Computed values

| crystal | space group | case | method | remark | result |
|---|---|---|---|---|---|
| Li4WO5 | P-1 | cobalt substitutional on lithium (CoLi) (site 2 of 5), 1 in 16 | HSE06 | - | calculated E_LUMO − E_HOMO 1.679 eV; total spin moment per cell 2 μ_B; maximum site-projected spin moment 2.194 μ_B |
| ordered Ge0.25Si0.75 | Pm | - | GFN1-xTB (tight binding) | - | calculated E_LUMO − E_HOMO 0.136 eV |
| Cu2CdGeTe4 | I-42m | - | N12-SX | - | calculated E_LUMO − E_HOMO 0.635 eV |
| TiWO5 | Pmm2 | - | PBEsol | - | calculated E_LUMO − E_HOMO 0.144 eV |
| Ca2IrNiO6 | C2/m | - | r²SCAN | doubtful | calculated E_LUMO − E_HOMO 0.193 eV |
| ordered Cd0.5Zn0.5O | P2 | indium substitutional on cadmium (InCd) (site 2 of 2), 1 in 6 | LDA | - | calculated E_LUMO − E_HOMO 0.000 eV |
| HgGaSbTe | R3m | selenium substitutional on tellurium (SeTe), 25% Se | r²SCAN | - | calculated E_LUMO − E_HOMO 0.000 eV |
| Pd2OCl2 | I41/amd | neutral Cl vacancy, 30-atom cell | r2SCAN+rVV10 | - | calculated E_LUMO − E_HOMO 0.139 eV |
| ordered Rb0.5K0.5PbI3 | R3 | tellurium substitutional on iodine (TeI) (site 1 of 2), 1 in 18 | CAM-B3LYP | - | calculated E_LUMO − E_HOMO 3.627 eV; total spin moment per cell 1 μ_B; maximum site-projected spin moment 0.689 μ_B |
| In4GaAl2As7 | R3m | neutral arsenic vacancy (VAs) (site 2 of 7), 42-atom cell | HSE06 | - | calculated E_LUMO − E_HOMO 0.000 eV |
| LaAlO3 | Imma | germanium substitutional on aluminum (GeAl), 25% Ge | PBE0 | - | calculated E_LUMO − E_HOMO 0.000 eV |
| CuIn5Se8 | C2 | neutral lithium interstitial (Li_i), 28-atom cell | PBEsol | - | calculated E_LUMO − E_HOMO 0.000 eV |
| TaNbAsP | Pc | neutral Nb-on-Ta antisite (site 2 of 2), 32-atom cell | optB88-vdW | - | calculated E_LUMO − E_HOMO 0.000 eV |
| Mg3BN3 | P4/mmm | neutral boron interstitial (B_i), 56-atom cell | PBEsol0 | - | calculated E_LUMO − E_HOMO 1.625 eV; total spin moment per cell 1 μ_B; maximum site-projected spin moment 0.065 μ_B |
| KH3Cu2S2O10 | C2/m | neutral oxygen vacancy (VO) (site 4 of 4), 36-atom cell | HISS | - | calculated E_LUMO − E_HOMO 3.679 eV; total spin moment per cell 4 μ_B; maximum site-projected spin moment 0.834 μ_B |
| HfSiO4 | I41/amd | Rh substituting for Hf, 1 in 8 | DD-r2SCANH | - | calculated E_LUMO − E_HOMO 3.153 eV; total spin moment per cell 1 μ_B; maximum site-projected spin moment 0.661 μ_B |
| TiSn3S8 | P3m1 | arsenic substitutional on sulfur (AsS) (site 6 of 8), 1 in 24 | LDA | doubtful: the moment doesn't fit the electron count, so bands are partly filled on this k-mesh | calculated E_LUMO − E_HOMO 0.000 eV |
| perovskite LaVO3 | Pnma | phosphorus substitutional on oxygen (P_O) (5-fold site), 1 in 24 | r2SCAN+D3(BJ) | not the ground state | calculated E_LUMO − E_HOMO 0.000 eV |
| Cs3MnH5 | I4/mcm | neutral manganese vacancy (VMn), 36-atom cell | PBEsol | - | calculated E_LUMO − E_HOMO 0.000 eV |
| KBa4Bi3O | Fmmm | europium substitutional on barium (EuBa), 1 in 16 | HSE06 | - | calculated E_LUMO − E_HOMO 1.304 eV; total spin moment per cell 7 μ_B; maximum site-projected spin moment 6.819 μ_B |
| Cu2HgSnTe4 | I-42m | vanadium substitutional on copper, 1 in 8 | HSE06 | doubtful: the moment doesn't fit the electron count, so bands are partly filled on this k-mesh | calculated E_LUMO − E_HOMO 0.000 eV; total spin moment per cell 3 μ_B; maximum site-projected spin moment 2.591 μ_B |
| FeAsO4 | C2 | cobalt substitutional on iron (CoFe), 1 in 4 | DD-RSH-CAM | - | calculated E_LUMO − E_HOMO 6.899 eV; total spin moment per cell 1 μ_B; maximum site-projected spin moment 4.282 μ_B |
| Ba2SrNBi | P4/mmm | neutral strontium antisite on the barium site (SrBa), 30-atom cell | PBEsol+D3(BJ) | - | calculated E_LUMO − E_HOMO 0.000 eV |
| SrHfO3 | Cmcm | Ir substituting for Sr (4-fold site), 1 in 8 | N12 | - | calculated E_LUMO − E_HOMO 0.468 eV |
| Cs4Au3Ag | Pmm2 | neutral cesium vacancy (VCs) (next to 7 Au), 32-atom cell | HSE06 | - | calculated E_LUMO − E_HOMO 0.000 eV |
| ordered Sn0.1875Ge0.4375Si0.375 | R3m | - | HSE06 | - | calculated E_LUMO − E_HOMO 0.086 eV |
| YCu4In | F-43m | Pb substituting for In, 1 in 8 | optPBE-vdW | - | calculated E_LUMO − E_HOMO 0.000 eV |
| SrH4O2I2 | C2/m | neutral H vacancy, 27-atom cell | PBEsol0 | - | calculated E_LUMO − E_HOMO 2.998 eV; total spin moment per cell 1 μ_B; maximum site-projected spin moment 0.292 μ_B |
| SnGe | P21 | - | LDA | - | calculated E_LUMO − E_HOMO 0.000 eV |
| scheelite-type BaWO4 | I4_1/a | ruthenium substitutional on tungsten (RuW), 1 in 8 | r2SCAN+rVV10 | - | calculated E_LUMO − E_HOMO 1.262 eV |
| In3AsSb2 | P-4m2 | tin substitutional on indium (SnIn) (site 3 of 4), 1 in 12 | HSE06 | - | calculated E_LUMO − E_HOMO 0.000 eV |
| SnSi2 | Pm | neutral silicon vacancy (VSi) (site 3 of 8), 24-atom cell | PBEsol | - | calculated E_LUMO − E_HOMO 0.000 eV |